Calculated properties

Hf₃Te₂ (I4/mmm, No. 139), copper replacing hafnium (13-fold site), substitution level 1/15 by rVV10 -> electronic density of states near the Fermi level (within about 0.4 eV) 0.615 states/eV per atom